{"formula": "bulk MgCl2", "sg": "R-3m", "case": "etch reaction MgCl2(s) + CH4(g) → MgCl(CH3)(g) + HCl(g)", "xc": "ωB97M-V//r²SCAN+rVV10", "remark": "only r2SCAN+rVV10 has a lab check's verdict", "energy change of the overall reaction per etched atom [eV]": 4.87}
{"formula": "amorphous Al2O3 with 7.2 F per nm²", "case": "reaction Al* + 3 F* + PMe3(g) → Al vacancy + AlF3(PMe3)(g) at a top Al atom (originally bonded to 2 O and 2 F), 1.11 nm² cell", "xc": "HSE06-D3(BJ)//r²SCAN+rVV10", "remark": "not checked against measurements; one patch of a glass that a learned potential made; the surface is metastable, as it has a lower form", "energy change of the overall reaction per etched atom [eV]": 1.54}
{"formula": "LiF in its bulk form", "sg": "Fm-3m", "case": "etch reaction LiF(s) + 2 NH3(g) → LiF(NH3)2(g)", "xc": "rev-vdW-DF2//r²SCAN+rVV10", "remark": "only r2SCAN+rVV10 has a lab check's verdict", "energy change of the overall reaction per etched atom [eV]": 1.18}
{"formula": "LaF3 in its bulk form", "sg": "P-3c1", "case": "etch reaction LaF3(s) + 2 NH3(g) → LaF3(NH3)2(g)", "xc": "RPBE//r²SCAN+rVV10", "remark": "only r2SCAN+rVV10 has a lab check's verdict", "energy change of the overall reaction per etched atom [eV]": 1.06}
{"formula": "GaF3 in its bulk form", "sg": "R-3c", "case": "etch reaction GaF3(s) + 3 HCl(g) → GaCl3(g) + 3 HF(g)", "xc": "rev-vdW-DF2//r²SCAN+rVV10", "remark": "only r2SCAN+rVV10 has a lab check's verdict", "energy change of the overall reaction per etched atom [eV]": 1.10}
{"formula": "fluorinated (010)-oriented beta-phase Ga2O3, fluorine areal density 11.6×10¹⁴ cm⁻²", "case": "reaction Ga* + 3 F* + CH3CN(g) → Ga vacancy + GaF3(CH3CN)(g) at a top Ga atom (originally bonded to 3 F and 2 O), 1.37 nm² cell", "xc": "rev-vdW-DF2//r²SCAN+rVV10", "remark": "not checked against measurements; the surface is metastable, as it has a lower form", "energy change of the overall reaction per etched atom [eV]": 2.89}
{"formula": "bulk YF3", "sg": "Pnma", "case": "etch reaction YF3(s) + 3 CH3OH(g) → Y(OCH3)3(g) + 3 HF(g)", "xc": "RPBE//r²SCAN+rVV10", "remark": "only r2SCAN+rVV10 has a lab check's verdict", "energy change of the overall reaction per etched atom [eV]": 4.48}
{"formula": "bulk NiCl2", "sg": "R-3m", "case": "etch reaction NiCl2(s) + 2 NMe3(g) → NiCl2(NMe3)2(g)", "xc": "HSE06-D3(BJ)//r²SCAN+rVV10", "remark": "only r2SCAN+rVV10 has a lab check's verdict", "energy change of the overall reaction per etched atom [eV]": 0.00}
{"formula": "(100) surface of β-ZrF4", "case": "reaction Zr* + 4 F* + H2(g) → Zr vacancy + ZrHF3(g) + HF(g) at a top Zr atom (originally bonded to 6 F), 1.54 nm² cell", "xc": "RPBE//r²SCAN+rVV10", "remark": "r2SCAN+rVV10 missed its lab check on which materials etch", "energy change of the overall reaction per etched atom [eV]": 2.76}
{"formula": "fluorinated (-111)-oriented slab of monoclinic HfO2 with 18.3 × 10¹⁴ fluorine atoms per cm²", "case": "reaction Hf* + 4 F* + CO(g) → Hf vacancy + HfF4(CO)(g) at a top Hf atom (originally bonded to already come out onto the surface, 6.3 Å from its site, and has 6 F), in a rebuilt form of the surface, 1.31 nm² cell", "xc": "ωB97M-V//r²SCAN+rVV10", "remark": "not checked against measurements; the surface has many rebuilt forms, and lower ones may exist; the surface is metastable, as it has a lower form", "energy change of the overall reaction per etched atom [eV]": 2.63}
{"formula": "fluorinated (111)-oriented slab of bixbyite In2O3 with 3.4 × 10¹⁴ fluorine atoms per cm²", "case": "reaction In* + 3 F* + HBr(g) → In vacancy + InF2Br(g) + HF(g) at a top In atom (originally bonded to 3 O and 3 F), 1.78 nm² cell", "xc": "r²SCAN+rVV10", "remark": "this method missed its lab check on which materials etch", "energy change of the overall reaction per etched atom [eV]": 5.76}
{"formula": "(100) HfF4 surface", "case": "reaction Hf* + 4 F* + Si(CH3)3(OCH3)(g) → Hf vacancy + HfF3(OCH3)(g) + SiF(CH3)3(g) at a top Hf atom (originally bonded to 6 F), 1.52 nm² cell", "xc": "ωB97M-V//r²SCAN+rVV10", "remark": "r2SCAN+rVV10 missed its lab check on which materials etch", "energy change of the overall reaction per etched atom [eV]": 3.50}